Calculated properties

| formula | case | theory | remark | shortest bond length Zr-O [Å] | longest bond length Zr-O [Å] | bond length Zr-N (to the adsorbate) [Å] |
|---|---|---|---|---|---|---|
| hydroxylated monoclinic ZrO2(-111), with 4.5 bridging OH per nm² | surface Zr atom (bonded to 6 O, and to N of the adsorbate; 1.3 Å below the adsorbate-free surface's top heavy atom) beside the adsorbed product of the step O-H* + O-Zr(C5H5)(NMe2)2* → (O)2Zr(C5H5)(NMe2)* + HNMe2 (earlier: ZrCp(NMe2)3 binds at O-H and loses NMe2 as HNMe2), coverage 0.75 per nm² | r²SCAN+rVV10 | the product may have lower forms | 2.08 | 2.25 | 2.40 |